First-principles data

Sc(CH3NC(CH3)NCH2)Cp2 adsorbed on Al/Sc-terminated Al3Sc(111)
functional: rev-vdW-DF2
remark: some starts fell apart, so it may be short-lived
d(C_ads–Al_surf), shortest: 2.15 angstrom
d(C_ads–Sc_surf), shortest: 2.61 angstrom
d(N_ads–Sc_surf), shortest: 2.11 angstrom
d$_{max}$(Sc-C) within the adsorbate: 2.66 angstrom
intra-adsorbate Sc–H bond length: 2.25 angstrom
d$_{max}$(C-N) within the adsorbate: 1.46 angstrom

CH$_{2}$CC adsorbed on the (100) facet of RuAl with Al as the terminating layer
functional: rev-vdW-DF2
d(C_ads–Al_surf), shortest: 1.97 angstrom
d(C_ads–Ru_surf), shortest: 2.41 angstrom
largest C-C bond length inside the adsorbate: 1.43 angstrom
intra-adsorbate C–H bond length: 1.10 angstrom

C2H2 adsorbed on Al-terminated θ-CuAl2(001) precovered with 13.7 O per nm², 1.46 nm² cell
functional: rev-vdW-DF2
remark: the surface itself rearranges; the layer rearranges into a lower form than its reference; an adsorbed state may be short-lived; the layer has a lower arrangement that the search missed; may include a further rebuilding of the surface
d(C_ads–Al_surf), shortest: 2.02 angstrom
d$_{max}$(C-H) within the adsorbate: 1.11 angstrom
adsorbate C–C bond length: 1.38 angstrom